Computed values

compound & system & functional & remark & result \\
\hline
PF(ads) → F(ads) + P(ads) on RuSi(110) (CsCl type, Ru/Si termination) & - & harmonic transition-state theory on r²SCAN+rVV10//rev-vdW-DF2 & the same calculation in rev-vdW-DF2 missed its lab check on barriers & decadic logarithm of the forward rate coefficient in s⁻¹ at 200 °C 7.2; decadic logarithm of the forward rate coefficient in s⁻¹ at 300 °C 8.1; decadic logarithm of the forward rate coefficient in s⁻¹ at 400 °C 8.8; log10 of the reverse rate constant in s⁻¹ at 300 °C, per site at unit coverages 4.4 \\
Al(N(CH$_3$)$_2$)F$_2$* → AlF$_2$* + N(CH$_3$)$_2$* over the Al/Ni-terminated NiAl (110) surface & - & harmonic transition-state theory on r²SCAN+rVV10//rev-vdW-DF2 & the same calculation in rev-vdW-DF2 missed its lab check on barriers & decadic logarithm of the forward rate coefficient in s⁻¹ at 200 °C 2.2; decadic logarithm of the forward rate coefficient in s⁻¹ at 300 °C 4.2; decadic logarithm of the forward rate coefficient in s⁻¹ at 400 °C 5.6; log10 of the reverse rate constant in s⁻¹ at 300 °C, per site at unit coverages 11.1; reactive sticking coefficient at 300 °C (log10) 0.0 \\
reaction AlH(CH3CH(CH3)O)* → Al(CH3CH(CH3)O)* + H* on Al-terminated γ-TiAl(110) & - & harmonic transition-state theory on rev-vdW-DF2 & this method missed its lab check on barriers & decadic logarithm of the forward rate coefficient in s⁻¹ at 200 °C 8.3; decadic logarithm of the forward rate coefficient in s⁻¹ at 300 °C 9.1; decadic logarithm of the forward rate coefficient in s⁻¹ at 400 °C 9.7; log10 of the reverse rate constant in s⁻¹ at 300 °C, per site at unit coverages 8.4 \\
*CCHCHCHCH(C)O + *O → *CCHCCHCH(C)O + *OH on Ru(10-15) & - & harmonic transition-state theory on r²SCAN+rVV10//rev-vdW-DF2 & the same calculation in rev-vdW-DF2 missed its lab check on barriers; a much lower path may exist & log10 of the forward rate constant in s⁻¹ at 200 °C, per site at unit coverages -8.7; log10 of the forward rate constant in s⁻¹ at 300 °C, per site at unit coverages -4.9; log10 of the forward rate constant in s⁻¹ at 400 °C, per site at unit coverages -2.2; log10 of the reverse rate constant in s⁻¹ at 300 °C, per site at unit coverages 1.7 \\
reaction Ta((CH3)3CN)(N(CH3)2)3(NH2)* → Ta((CH3)3CN)(N(CH3)2)2(NH2)* + N(CH3)2* on N-terminated ε-TaN(10-11) & - & harmonic transition-state theory on r²SCAN+rVV10//rev-vdW-DF2 & the same calculation in rev-vdW-DF2 missed its lab check on barriers & decadic logarithm of the forward rate coefficient in s⁻¹ at 200 °C 4.4; decadic logarithm of the forward rate coefficient in s⁻¹ at 300 °C 5.7; decadic logarithm of the forward rate coefficient in s⁻¹ at 400 °C 6.7; log10 of the reverse rate constant in s⁻¹ at 300 °C, per site at unit coverages -7.9 \\
SiBr$_2$Cl$_2$* → SiBr$_2$Cl* + Cl* on the Si-terminated C54-TiSi$_2$(111) surface & - & harmonic transition-state theory on r²SCAN+rVV10//rev-vdW-DF2 & the same calculation in rev-vdW-DF2 missed its lab check on barriers & decadic logarithm of the forward rate coefficient in s⁻¹ at 200 °C 5.7; decadic logarithm of the forward rate coefficient in s⁻¹ at 300 °C 6.9; decadic logarithm of the forward rate coefficient in s⁻¹ at 400 °C 7.7; log10 of the reverse rate constant in s⁻¹ at 300 °C, per site at unit coverages 0.3; reactive sticking coefficient at 300 °C (log10) -6.5 \\
the reaction N(CH3)2* → CH3NCH2* + H* on Cu(111) & - & harmonic transition-state theory on RPBE//rev-vdW-DF2 & - & decadic logarithm of the forward rate coefficient in s⁻¹ at 200 °C 4.4; decadic logarithm of the forward rate coefficient in s⁻¹ at 300 °C 6.0; decadic logarithm of the forward rate coefficient in s⁻¹ at 400 °C 7.2; log10 of the reverse rate constant in s⁻¹ at 300 °C, per site at unit coverages 4.5 \\
HCOOH* dissociation into HCO* and OH* on Rh(111) with 9.9 preadsorbed CO per nm² & 1.01 nm² cell & harmonic transition-state theory on optB88-vdW//rev-vdW-DF2 & the same calculation in rev-vdW-DF2 missed its lab check on clean surfaces' barriers; the barrier may be too high, as the path starts above the reactants' lowest state & decadic logarithm of the forward rate coefficient in s⁻¹ at 200 °C -2.9; decadic logarithm of the forward rate coefficient in s⁻¹ at 300 °C -0.4; decadic logarithm of the forward rate coefficient in s⁻¹ at 400 °C 1.5; log10 of the reverse rate constant in s⁻¹ at 300 °C, per site at unit coverages 6.9; log10 of the reactive sticking coefficient at 300 °C, neglecting site blocking by the layer -9.2 \\
elementary step CH$_2$CHCH$_2$* → CH$_2$CHCH* + H* on the Ni-terminated (100) surface of δ-Ni$_2$Si (axes b < a < c) & - & harmonic transition-state theory on optB88-vdW//rev-vdW-DF2 & the same calculation in rev-vdW-DF2 missed its lab check on barriers & decadic logarithm of the forward rate coefficient in s⁻¹ at 200 °C 3.8; decadic logarithm of the forward rate coefficient in s⁻¹ at 300 °C 5.3; decadic logarithm of the forward rate coefficient in s⁻¹ at 400 °C 6.5; log10 of the reverse rate constant in s⁻¹ at 300 °C, per site at unit coverages 11.0 \\
B atom transfer from adsorbed BBB to the Al-terminated θ-CuAl$_2$(001) surface, leaving B2* & - & harmonic transition-state theory on RPBE//rev-vdW-DF2 & the saddle has no imaginary mode on a rigid slab & decadic logarithm of the forward rate coefficient in s⁻¹ at 200 °C 6.3; decadic logarithm of the forward rate coefficient in s⁻¹ at 300 °C 7.5; decadic logarithm of the forward rate coefficient in s⁻¹ at 400 °C 8.3; log10 of the reverse rate constant in s⁻¹ at 300 °C, per site at unit coverages 7.8 \\
fragmentation of adsorbed Nb(CH$_3$)Cl$_2$ into NbCl$_2$ and CH$_3$ adspecies on Si-terminated NbSi$_2$(10-12) & - & harmonic transition-state theory on rev-vdW-DF2 & this method missed its lab check on barriers; the surface itself rearranges & decadic logarithm of the forward rate coefficient in s⁻¹ at 200 °C 6.0; decadic logarithm of the forward rate coefficient in s⁻¹ at 300 °C 7.3; decadic logarithm of the forward rate coefficient in s⁻¹ at 400 °C 8.2; log10 of the reverse rate constant in s⁻¹ at 300 °C, per site at unit coverages 3.7 \\
surface reaction SiCl$_3$CH$_2$CHCH$_2$(a) → CH$_2$CHCH$_2$(a) + SiCl$_3$(a) over Si-terminated IrSi(011) (axes b < a < c) & - & harmonic transition-state theory on optB88-vdW//rev-vdW-DF2 & the same calculation in rev-vdW-DF2 missed its lab check on barriers & decadic logarithm of the forward rate coefficient in s⁻¹ at 200 °C -1.1; decadic logarithm of the forward rate coefficient in s⁻¹ at 300 °C 1.6; decadic logarithm of the forward rate coefficient in s⁻¹ at 400 °C 3.4; log10 of the reverse rate constant in s⁻¹ at 300 °C, per site at unit coverages -7.8; reactive sticking coefficient at 300 °C (log10) -6.7 \\
surface dissociation step SiCl$_2$F* + * → SiCl$_2$* + F* on Ni/Si-terminated NiSi(111) & - & harmonic transition-state theory on rev-vdW-DF2 & this method missed its lab check on barriers & decadic logarithm of the forward rate coefficient in s⁻¹ at 200 °C 6.0; decadic logarithm of the forward rate coefficient in s⁻¹ at 300 °C 7.2; decadic logarithm of the forward rate coefficient in s⁻¹ at 400 °C 8.0; log10 of the reverse rate constant in s⁻¹ at 300 °C, per site at unit coverages 3.0 \\
surface dissociation step NH$_2$* + * → NH* + H* on Al/Ir-terminated IrAl(110) & - & harmonic transition-state theory on RPBE//rev-vdW-DF2 & - & decadic logarithm of the forward rate coefficient in s⁻¹ at 200 °C 3.5; decadic logarithm of the forward rate coefficient in s⁻¹ at 300 °C 5.2; decadic logarithm of the forward rate coefficient in s⁻¹ at 400 °C 6.4; log10 of the reverse rate constant in s⁻¹ at 300 °C, per site at unit coverages 2.6 \\
*CH$_2$CH → *C$_2$H$_2$ + *H over W(110) & - & harmonic transition-state theory on optB88-vdW//rev-vdW-DF2 & the same calculation in rev-vdW-DF2 missed its lab check on barriers & decadic logarithm of the forward rate coefficient in s⁻¹ at 200 °C 11.7; decadic logarithm of the forward rate coefficient in s⁻¹ at 300 °C 11.9; decadic logarithm of the forward rate coefficient in s⁻¹ at 400 °C 12.0; log10 of the reverse rate constant in s⁻¹ at 300 °C, per site at unit coverages 0.4 \\
the reaction MoH(NH2)Cp2* → Mo(NH2)Cp2* + H* on Mo/N-terminated β-Mo2N(001) & - & harmonic transition-state theory on RPBE//rev-vdW-DF2 & - & decadic logarithm of the forward rate coefficient in s⁻¹ at 200 °C 8.2; decadic logarithm of the forward rate coefficient in s⁻¹ at 300 °C 9.1; decadic logarithm of the forward rate coefficient in s⁻¹ at 400 °C 9.7; log10 of the reverse rate constant in s⁻¹ at 300 °C, per site at unit coverages 9.7 \\
reaction CoCl* + H* → Co* + HCl* on Si-terminated CoSi2(111) precovered with 8.1 Cl per nm² & 1.12 nm² cell & harmonic transition-state theory on rev-vdW-DF2 & this method missed its lab check on clean surfaces' barriers; the layer rearranges into a higher form than its reference, and a lower one may exist; the surface itself rearranges; only an estimate, as no saddle converged; may be too fast, as any rise to the separated fragments isn't counted & log10 of the forward rate constant in s⁻¹ at 200 °C, per site at unit coverages 0.7; log10 of the forward rate constant in s⁻¹ at 300 °C, per site at unit coverages 2.9; log10 of the forward rate constant in s⁻¹ at 400 °C, per site at unit coverages 4.4 \\
the reaction Mo(C2H5)Br3* → MoBr3* + C2H5* on Mo(110) & - & harmonic transition-state theory on r²SCAN+rVV10//rev-vdW-DF2 & the same calculation in rev-vdW-DF2 missed its lab check on barriers; a lower path, on which other bonds change too, may exist; no saddle was found on the path; a reactant or product has no intact minimum; further bonds break past the saddle & decadic logarithm of the forward rate coefficient in s⁻¹ at 200 °C 8.5; decadic logarithm of the forward rate coefficient in s⁻¹ at 300 °C 9.4; decadic logarithm of the forward rate coefficient in s⁻¹ at 400 °C 10.1 \\
surface dissociation step CH$_2$CH* + * → CH$_2$C* + H* on Co/Si-terminated CoSi(100) & - & harmonic transition-state theory on RPBE//rev-vdW-DF2 & - & decadic logarithm of the forward rate coefficient in s⁻¹ at 200 °C -0.2; decadic logarithm of the forward rate coefficient in s⁻¹ at 300 °C 2.1; decadic logarithm of the forward rate coefficient in s⁻¹ at 400 °C 3.8; log10 of the reverse rate constant in s⁻¹ at 300 °C, per site at unit coverages 8.9 \\
CHCHCHCHC* → CHCHCHC* + CH* on N/Ti-terminated TiN(100) & - & harmonic transition-state theory on optB88-vdW//rev-vdW-DF2 & the same calculation in rev-vdW-DF2 missed its lab check on barriers & decadic logarithm of the forward rate coefficient in s⁻¹ at 200 °C 0.5; decadic logarithm of the forward rate coefficient in s⁻¹ at 300 °C 2.6; decadic logarithm of the forward rate coefficient in s⁻¹ at 400 °C 4.1; log10 of the reverse rate constant in s⁻¹ at 300 °C, per site at unit coverages 9.9 \\
surface dissociation step Al(CH$_3$)I* + * → Al(CH$_3$)* + I* on Al/Sc-terminated Al$_3$Sc(111) & - & harmonic transition-state theory on RPBE//rev-vdW-DF2 & - & decadic logarithm of the forward rate coefficient in s⁻¹ at 200 °C 11.8; decadic logarithm of the forward rate coefficient in s⁻¹ at 300 °C 12.0; decadic logarithm of the forward rate coefficient in s⁻¹ at 400 °C 12.1; log10 of the reverse rate constant in s⁻¹ at 300 °C, per site at unit coverages 10.7 \\
reaction Ir(C2H4)2(acac)* → Ir(C2H4)(acac)* + C2H4* on Ir(211) & acac: acetylacetonate & harmonic transition-state theory on rev-vdW-DF2 & this method missed its lab check on barriers; it probably has a faster way to split; DFT didn't follow the whole path & decadic logarithm of the forward rate coefficient in s⁻¹ at 200 °C 11.0; decadic logarithm of the forward rate coefficient in s⁻¹ at 300 °C 11.5; decadic logarithm of the forward rate coefficient in s⁻¹ at 400 °C 11.9; log10 of the reverse rate constant in s⁻¹ at 300 °C, per site at unit coverages -11.3; reactive sticking coefficient at 300 °C (log10) 0.0 \\
C6* (chain) → CCCC* + C2* on Si-terminated Mo$_3$Si(110) & chain-C6: a chain of bare carbon atoms & harmonic transition-state theory on optB88-vdW//rev-vdW-DF2 & the same calculation in rev-vdW-DF2 missed its lab check on barriers & decadic logarithm of the forward rate coefficient in s⁻¹ at 200 °C 2.6; decadic logarithm of the forward rate coefficient in s⁻¹ at 300 °C 4.6; decadic logarithm of the forward rate coefficient in s⁻¹ at 400 °C 5.9; log10 of the reverse rate constant in s⁻¹ at 300 °C, per site at unit coverages 4.4 \\
fragmentation of adsorbed Al(CH$_3$)$_3$F into Al(CH$_3$)$_2$F and CH$_3$ adspecies on Al-terminated Al$_3$Ta(110) & - & harmonic transition-state theory on optB88-vdW//rev-vdW-DF2 & the same calculation in rev-vdW-DF2 missed its lab check on barriers & decadic logarithm of the forward rate coefficient in s⁻¹ at 200 °C 8.6; decadic logarithm of the forward rate coefficient in s⁻¹ at 300 °C 9.2; decadic logarithm of the forward rate coefficient in s⁻¹ at 400 °C 9.6; log10 of the reverse rate constant in s⁻¹ at 300 °C, per site at unit coverages 7.0 \\
cleavage of fluorine from surface-bound SiF$_2$, with SiF and F both staying adsorbed, on TaSi$_2$(10-12) terminated by silicon & - & harmonic transition-state theory on rev-vdW-DF2 & this method missed its lab check on barriers; the surface itself rearranges & decadic logarithm of the forward rate coefficient in s⁻¹ at 200 °C 7.3; decadic logarithm of the forward rate coefficient in s⁻¹ at 300 °C 8.1; decadic logarithm of the forward rate coefficient in s⁻¹ at 400 °C 8.7; log10 of the reverse rate constant in s⁻¹ at 300 °C, per site at unit coverages 7.4; reactive sticking coefficient at 300 °C (log10) 0.0 \\
the reaction N2* → 2 N* on Hf/N-terminated HfN(100) & - & harmonic transition-state theory on r²SCAN+rVV10//rev-vdW-DF2 & the same calculation in rev-vdW-DF2 missed its lab check on barriers; the program warned about an electronic state; a much lower path may exist; an earlier saddle may be higher & decadic logarithm of the forward rate coefficient in s⁻¹ at 200 °C -14.2; decadic logarithm of the forward rate coefficient in s⁻¹ at 300 °C -9.8; decadic logarithm of the forward rate coefficient in s⁻¹ at 400 °C -6.6; log10 of the reverse rate constant in s⁻¹ at 300 °C, per site at unit coverages -1.2; reactive sticking coefficient at 300 °C (log10) -18.1 \\
reaction SiN(CH3)2* → N(CH3)2* + Si* on Si-terminated HfSi(210) (axes b < c < a) & - & harmonic transition-state theory on RPBE//rev-vdW-DF2 & - & decadic logarithm of the forward rate coefficient in s⁻¹ at 200 °C 5.9; decadic logarithm of the forward rate coefficient in s⁻¹ at 300 °C 7.3; decadic logarithm of the forward rate coefficient in s⁻¹ at 400 °C 8.2; log10 of the reverse rate constant in s⁻¹ at 300 °C, per site at unit coverages 6.4 \\
surface dissociation step HCN* + * → CN* + H* on Si/Ti-terminated Ti$_5$Si$_3$(0001) & - & harmonic transition-state theory on optB88-vdW//rev-vdW-DF2 & the same calculation in rev-vdW-DF2 missed its lab check on barriers; its magnetic state may differ from rev-vdW-DF2's; the program warned about an electronic state & decadic logarithm of the forward rate coefficient in s⁻¹ at 200 °C -4.5; decadic logarithm of the forward rate coefficient in s⁻¹ at 300 °C -1.4; decadic logarithm of the forward rate coefficient in s⁻¹ at 400 °C 0.9; reactive sticking coefficient at 300 °C (log10) 0.0 \\
reaction of Co(tmeda)Cl$_2$* with Al(CH$_3$)$_2$Cl* to form Co(tmeda)Cl* and Al(CH$_3$)$_2$Cl$_2$* on Al/Co-terminated CoAl(110) & tmeda: tetramethylethylenediamine & harmonic transition-state theory on optB88-vdW//rev-vdW-DF2 & the same calculation in rev-vdW-DF2 missed its lab check on barriers; close to its periodic image, so may depend on the cell's size; only an estimate, as no saddle converged; further bonds break past the saddle & log10 of the forward rate constant in s⁻¹ at 200 °C, per site at unit coverages 5.2; log10 of the forward rate constant in s⁻¹ at 300 °C, per site at unit coverages 6.2; log10 of the forward rate constant in s⁻¹ at 400 °C, per site at unit coverages 6.9 \\
CH$_3$(a) → CH$_2$(a) + H(a) on the Si-terminated (112) face of the tetragonal polymorph of MoSi$_2$ & - & harmonic transition-state theory on rev-vdW-DF2 & this method missed its lab check on barriers; the surface itself rearranges & decadic logarithm of the forward rate coefficient in s⁻¹ at 200 °C -2.2; decadic logarithm of the forward rate coefficient in s⁻¹ at 300 °C 0.3; decadic logarithm of the forward rate coefficient in s⁻¹ at 400 °C 2.1; log10 of the reverse rate constant in s⁻¹ at 300 °C, per site at unit coverages 4.3 \\
*BH$_2$ → *BH + *H over Ni(111) & - & harmonic transition-state theory on r²SCAN+rVV10//rev-vdW-DF2 & the same calculation in rev-vdW-DF2 missed its lab check on barriers & decadic logarithm of the forward rate coefficient in s⁻¹ at 200 °C 11.8; decadic logarithm of the forward rate coefficient in s⁻¹ at 300 °C 12.1; decadic logarithm of the forward rate coefficient in s⁻¹ at 400 °C 12.3; log10 of the reverse rate constant in s⁻¹ at 300 °C, per site at unit coverages 10.9 \\
the reaction SiI3N(CH3)2* → SiI2N(CH3)2* + I* on Si-terminated TiSi(210) (axes b < c < a) & - & harmonic transition-state theory on rev-vdW-DF2 & this method missed its lab check on barriers & decadic logarithm of the forward rate coefficient in s⁻¹ at 200 °C 12.0; decadic logarithm of the forward rate coefficient in s⁻¹ at 300 °C 12.2; decadic logarithm of the forward rate coefficient in s⁻¹ at 400 °C 12.3; log10 of the reverse rate constant in s⁻¹ at 300 °C, per site at unit coverages -4.2; reactive sticking coefficient at 300 °C (log10) 0.0 \\